Calculations on tetragonal ScCuTi2O6 (I-42m, #121) with PBE (remark: doubtful) yield a m_e* of 1.66 m0. Calculations on monoclinic Ba4InNbO8 (C2/m, #12) with r2SCAN (remark: doubtful) yield a m_e* of 2.27 m0. Calculations on cubic Tl2SeBr6 (Fm-3m, #225) with PBEsol yield a m_e* of 0.30 m0. Calculations on a 2D sheet of ordered HfSe1.5S0.5 (+1.6% uniaxial strain along the shortest lattice vector) with revTPSS yield a m_e* of 0.33 m0. With LDA, we obtain for trigonal ordered Mg0.25Zn0.75O (P3m1, #156) (uniaxial [1-100] strain of -1.6%) a m_e* of 0.21 m0. Calculations on MnPS3 (C2/m) with r2SCAN yield a m_e* of 1.05 m0. With PW91, we obtain for wurtzite magnesium monoxide a m_e* of 0.33 m0. Calculations on monoclinic Ag2BiO3 (Pc, #7) ([100]–[010] shear strain: +2.25%) with PBEsol (remark: doubtful: it relaxed to a cell whose proportions differ from the given one's by over 8%) yield a m_e* of 1.63 m0. Calculations on beta-trisilicon tetranitride (P6_3/m, #176) (uniaxial [0001] strain of +0.8%) with GFN1-xTB (tight binding) yield a m_e* of 1.30 m0. When Si3N4 (amorphous) is measured, the electron mass is 0.5 m_e (film, approximate value). Calculations on a 2D sheet of SnPbSSe (isotropic in-plane strain of -1.5%) with revPBE (remark: doubtful) yield a m_e* of 0.16 m0. With PBEsol, we obtain for cubic BaSrFeH6 (F-43m, #216) a m_e* of 1.43 m0. With PBE, we obtain for hexagonal GaNbC2 (P6_3mc, #186) (+3% (11-20) biaxial strain) (remark: doubtful: the gap is so narrow that the bands may be inverted) a m_e* of 0.33 m0.